AlSiTe [R-3m] by r2SCAN+rVV10 -> net magnetization 0.0 μB/atom
RbBa2F5 [C2/c] by r²SCAN -> net magnetization 0.0 μB/atom
BiBrO [C2/m] by GGA-PBE -> net magnetization 0.0 μB/atom
TlSe-type TlInS2 [I4/mcm] by r²SCAN -> net magnetization 0.0 μB/atom
ThMnH3 [P4/mmm] by r²SCAN -> net magnetization 0.0 μB/atom
Fe₃Ge [I4/mmm] by r²SCAN -> net magnetization 1.9 μB/atom; vs experiment: Fe3Ge (Ni3Sn type, P63/mmc): saturation moment per atom 1.43 μB
BaCO₃ [Pmmn] by r2SCAN+rVV10 -> net magnetization 0.0 μB/atom
Ca2MgP2 [Pmc21] by r²SCAN -> net magnetization 0.0 μB/atom
Ti4Mn6NiSi [P-3m1] by r²SCAN -> net magnetization 1.1 μB/atom
ILiO₄ [P2₁2₁2] by r²SCAN -> net magnetization 0.0 μB/atom
FeHO₂ [I2₁2₁2₁] by r2SCAN+U -> net magnetization 0.0 μB/atom
CoCu₂MnS₄ [P-42₁m] by r²SCAN -> net magnetization 0.0 μB/atom